DFT results

We ran DFT-r2SCAN on NaSrRhF6 (P312) (+1.6% biaxial strain in the (0001) plane) and found that its strain energy is 1.260 meV per atom and its average of the two in-plane principal stresses (tension taken as positive) is 0.937 GPa.
We ran PET-OMat-S (machine-learned potential) on NbRh₂Zn (I4/mmm) (+5.4% [001]/[110] shear strain) and found that its strain energy is 12.73 meV per atom and its stress in shear is 5.057 GPa.
When Hg₃ZnS₂Te₂ (P3m1) ((0001) plane strained biaxially by -1.2%) is calculated with vdW-DF2, the strain energy is 1.804 meV per atom and the average of the two in-plane principal stresses (tension taken as positive) is -0.798 GPa.
When α-Li₃N ((0001) plane strained biaxially by +2%, remaining dimensions unchanged) is calculated with DFT-PBEsol, the strain energy is 4.029 meV per atom and the average of the two in-plane principal stresses (tension taken as positive) is 2.843 GPa.
We ran DFT-HSE06 on RuAgF6 (R-3) (+2.4% uniaxial strain along [0001]) (remark: doubtful: the cell may not be fully relaxed) and found that its strain energy is 0.254 meV per atom.
When TiNbN2 (P4/mmm) (-0.8% biaxial strain in the (001) plane) is calculated with DFT-r2SCAN (remark: doubtful), the strain energy is 2.966 meV per atom.
When RuNiAl₂ (P4/mmm) ((100) plane strained biaxially by +3%) is calculated with DFT-r2SCAN (remark: doubtful), the strain energy is 26.27 meV per atom.
When montroydite (HgO) (Pnma) (+1.5% [100] uniaxial strain) is calculated with rev-vdW-DF2, the strain energy is 0.961 meV per atom and the uniaxial tensile stress (negative in compression) is 1.240 GPa.
When InAl₃PAs₃ (Pmm2) (-2.4% strain along [001], no Poisson relaxation) is calculated with MACE-MPA-0+D3(BJ) (machine-learned potential), the strain energy is 4.497 meV per atom and the uniaxial tensile stress (negative in compression) is -2.602 GPa.
When Ba₄CaTe₅ (R-3m) ((0001) plane strained biaxially by -1.5%) is calculated with DFT-r2SCAN, the strain energy is 3.231 meV per atom and the average of the two in-plane principal stresses (tension taken as positive) is -0.790 GPa.
When MnGaGe (P4/nmm) ((001) plane strained biaxially by +1.2%) is calculated with rSCAN (remark: doubtful), the strain energy is 0.383 meV per atom and the average of the two in-plane principal stresses (tension taken as positive) is -0.579 GPa.
When NiAl3 (Pmmm) (+1.6% biaxial strain in the (001) plane, other dimensions held) is calculated with EAM (force field), the strain energy is 5.901 meV per atom and the average of the two in-plane principal stresses (tension taken as positive) is 3.995 GPa.
When TaSn₂PtS₈ (P2/m) ((001) plane strained biaxially by +1%, remaining dimensions unchanged) is calculated with rev-vdW-DF2, the strain energy is 2.026 meV per atom and the average of the two in-plane principal stresses (tension taken as positive) is 1.579 GPa.
When TiCu5 (F-43m) (+0.5% uniaxial strain along [110]) is calculated with PET-OMAD-S (machine-learned potential), the strain energy is 0.198 meV per atom and the uniaxial tensile stress (negative in compression) is 1.001 GPa.
When MgLa₂Co₂ (Cmmm) (+1.2% [001] uniaxial strain) is calculated with SevenNet-l3i5 (machine-learned potential) (remark: doubtful: it relaxed to a cell whose proportions differ from the given one's by over 8%), the strain energy is 0.436 meV per atom and the uniaxial tensile stress (negative in compression) is 0.489 GPa.
We ran DFT-r2SCAN on SbInF₆ (R-3) ((0001) plane strained biaxially by -2.25%, remaining dimensions unchanged) and found that its strain energy is 3.133 meV per atom and its average of the two in-plane principal stresses (tension taken as positive) is -0.785 GPa.